Computed values

B2GP-PLYP-D3(BJ)//ωB97X-D3(BJ) predicts that the Ge(OH)2⁻ + Cl dissociation channel of electron attachment to an isolated GeCl(OH)2 molecule (remark: not checked against measurements) has a thermochemical threshold energy at 0 K of 1.77 eV.
r2SCAN meta-GGA predicts that the Σ15 (5-12)[11-2] symmetric tilt grain boundary in bcc W (remark: not checked against measurements) has a work of separation of 5.22 J/m².
transition-state theory on optB88-vdW//r2SCAN+rVV10 gives the reaction O-H* + SiHCl3 → O-SiHCl2* + HCl on a-Si2N2O surface with 1.7 NH2 nm⁻², 3.4 OH nm⁻² and 3.4 NH nm⁻² (1.18 nm² periodic slab, gas held at 10 Pa) (remark: r2SCAN+rVV10 missed its lab check on sticking probabilities; its edge-sharing tetrahedra may be unusually reactive; one patch of a glass that a learned potential made; the adsorbed by-product has given its proton to another atom; the slab has a lower form) a log10 of the reverse rate constant in s⁻¹ (250 °C) of 1.6.
LAK on r2SCAN geometries predicts that an O atom (neighbours Ga at 1.86 Å (which has 4 O), Ga at 1.93 Å (3 O), Zn at 1.93 Å (4 O); 2.73 Å from the defect) at an O vacancy (charge +1; the missing O was bonded to 2 Ga and 1 Zn; nearest metals Ga at 1.7 Å, Zn at 2.6 Å, Zn at 3.1 Å, Ga at 3.2 Å and Zn at 3.5 Å) in amorphous oxide with a metal composition of In:Ga:Zn = 1:3:6 (remark: a learned potential made the glass; this form is never the stable one in HSE06) has a net s spin on the atom (in its PAW sphere) of 0.009 electrons and a net p spin on the atom (in its PAW sphere) of 0.042 electrons.